Computed values

## GaAl₂N₃ (No. 186)
revPBE+D3(BJ) results
CBM effective mass: 0.26 mₑ

## PtNi₃Si₄ (No. 6)
GGA-PBEsol results
V/N: 13 Å³/atom

## Sn₅C₂Ge₃ (No. 119)
GGA-PBE results
V/N: 24 Å³/atom

## TiTaNi₄ (No. 216)
rSCAN results
net spin moment: 0.3 μB per atom